DFT results

Compound, Case, Functional, Remark, Barrier height ΔE‡ referenced to the adsorbed reactant state [eV], Transition-state energy relative to the separated reactants [eV], Transition-state energy relative to the adsorbed products [eV], Maximum rise in energy from any state to a later one on the full reaction and desorption profile [eV]
α-cristobalite SiO2(101) surface with 4.9 single silanol groups/nm², "reaction O-Zr(NMe2)(OH)2* + H2O → O-Zr(OH)3* + HNMe2 (co-reactant's ligand exchange; following O-H* + Zr(NMe2)4 → O-Zr(NMe2)3* + HNMe2 and then O-Zr(NMe2)3* + H2O → O-Zr(NMe2)2(OH)* + HNMe2 and then O-Zr(NMe2)2(OH)* + H2O → O-Zr(NMe2)(OH)2* + HNMe2; the grafted Zr is bonded to one O and one OH of the surface), in-plane supercell area of 1.63 nm²", r²SCAN+rVV10, this method missed its lab check on barriers, 0.36, -0.52, 1.08, 1.06